ordered Al0.5Ga0.5 [#123], at 2 GPa by MACE-MPA-0 (machine-learned potential) -> lowest ω_opt(Γ) (< 0 if imaginary) 138.9 cm-1
cubic rhenium(VI) oxide [#221] by optB88-vdW -> lowest ω_opt(Γ) (< 0 if imaginary) 364.2 cm-1
Ni2PdCo2Fe5 [#123] by PET-OMat-S (machine-learned potential) -> lowest ω_opt(Γ) (< 0 if imaginary) 77.19 cm-1
ScYN2 [#123], +1.8% shear strain between [001] and [110] by MACE-MPA-0 (machine-learned potential) -> lowest ω_opt(Γ) (< 0 if imaginary) -85.50 cm-1
ordered NbS0.5Se1.5 [#156] by GFN1-xTB (tight binding) -> lowest ω_opt(Γ) (< 0 if imaginary) -38.17 cm-1
cadmoselite (cadmium(II) selenide), +3% uniaxial strain along [11-20] by MACE-MPA-0+D3(BJ) (machine-learned potential) -> lowest ω_opt(Γ) (< 0 if imaginary) 29.73 cm-1
CuAu-ordered GaP0.5As0.5 by PBE -> lowest ω_opt(Γ) (< 0 if imaginary) 88.67 cm-1
ordered Sc0.5Al0.5N [#156], -3.6% uniaxial strain along [11-20], other dimensions held by PBEsol -> lowest ω_opt(Γ) (< 0 if imaginary) 194.4 cm-1, average high-frequency dielectric constant 5.923, zero-frequency electronic refractive index (directional average) 2.434
BiSbSe2Te [R3m] by PET-MAD-S 1.6+D3(BJ) (machine-learned potential) -> lowest ω_opt(Γ) (< 0 if imaginary) 40.89 cm-1
HgMg2SeTe2 [#119], +2.4% biaxial strain in the (001) plane by PBE -> lowest ω_opt(Γ) (< 0 if imaginary) 21.19 cm-1
B3AlN2P2 [P3m1] by PET-OMat-S (machine-learned potential) -> lowest ω_opt(Γ) (< 0 if imaginary) 115.7 cm-1
cooperite (platinum monosulfide), +2% biaxial strain in the (001) plane by PBEsol -> lowest ω_opt(Γ) (< 0 if imaginary) 106.7 cm-1
layered LiCoO2 [R-3m] by PBEsol -> lowest ω_opt(Γ) (< 0 if imaginary) 247.3 cm-1
In3SrLiP4 [#215] by MACE-MPA-0 (machine-learned potential) -> lowest ω_opt(Γ) (< 0 if imaginary) 51.31 cm-1
Sn2NiAg [#164] by SevenNet-0 (machine-learned potential) -> lowest ω_opt(Γ) (< 0 if imaginary) 95.50 cm-1
PbTiO3 (lead titanium oxide) [#99], +2.4% biaxial strain in the (001) plane by vdW-DF-C09 -> lowest ω_opt(Γ) (< 0 if imaginary) -154.6 cm-1
InGaAlP3 [Cm] by PET-OMat-S+D3(BJ) (machine-learned potential) -> lowest ω_opt(Γ) (< 0 if imaginary) 74.56 cm-1
AlAgSSe [#160], +3% biaxial strain in the (0001) plane, other dimensions held by PBEsol -> lowest ω_opt(Γ) (< 0 if imaginary) 49.98 cm-1
HfGeSi2S8 [#156] by MACE-MPA-0 (machine-learned potential) -> lowest ω_opt(Γ) (< 0 if imaginary) -120.4 cm-1
NiAs-type MnSe [P63/mmc] by r2SCAN -> lowest ω_opt(Γ) (< 0 if imaginary) 93.09 cm-1
ordered Ba0.25Sr0.75F2 [#221] by PET-MAD-S 1.6 (machine-learned potential) -> lowest ω_opt(Γ) (< 0 if imaginary) 111.7 cm-1
InGaN2 [P3m1], +1.5% biaxial strain in the (0001) plane, other dimensions held by PET-OMAD-S (machine-learned potential) -> lowest ω_opt(Γ) (< 0 if imaginary) 102.4 cm-1
TiCaO2Te [#156], +6.75% shear strain between [0001] and [1-100] by PBE -> lowest ω_opt(Γ) (< 0 if imaginary) 89.98 cm-1
ScSbSe2Te [#160] by PBE+D3(BJ) -> lowest ω_opt(Γ) (< 0 if imaginary) 61.30 cm-1
TiMn4Al8 [I4/mmm] by MACE-MPA-0 (machine-learned potential) -> lowest ω_opt(Γ) (< 0 if imaginary) 51.92 cm-1
Al3CuPtRh [#47] by PET-OMAD-S (machine-learned potential) -> lowest ω_opt(Γ) (< 0 if imaginary) -65.23 cm-1
TiNbS4 [#187] by GFN1-xTB (tight binding) -> lowest ω_opt(Γ) (< 0 if imaginary) -36.55 cm-1
MoTaSe4, 2D form, -1.5% uniaxial strain in its plane, at right angles to a shortest lattice vector by PET-MAD-S 1.6 (machine-learned potential) -> lowest ω_opt(Γ) (< 0 if imaginary) 90.13 cm-1
HfSrH6 [#166] by PET-OMat-S (machine-learned potential) -> lowest ω_opt(Γ) (< 0 if imaginary) -544.9 cm-1
AgCrS2 (silver chromium disulfide) [#160] by PBE -> lowest ω_opt(Γ) (< 0 if imaginary) 30.23 cm-1
HfRh3 [Pm-3m], at 5 GPa by PET-OMat-S (machine-learned potential) -> lowest ω_opt(Γ) (< 0 if imaginary) 132.2 cm-1
ordered Cs0.75Rb0.25Cl [#65] by PBE -> lowest ω_opt(Γ) (< 0 if imaginary) 26.52 cm-1